Simulation summary

rev-vdW-DF2 predicts that CH3CH2I* → CH3CHI* + H* on Ru(0001) precovered with 1.3 hfac nm⁻² (1.59 nm² cell, hfac: hexafluoroacetylacetonate) (remark: this method missed its lab check on clean surfaces' barriers; any barrier to entering the layer is left out; only an estimate, as no saddle converged; further bonds break past the saddle) has a transition-state level on the energy profile, with the gas-phase reactant as zero of -1.10 eV.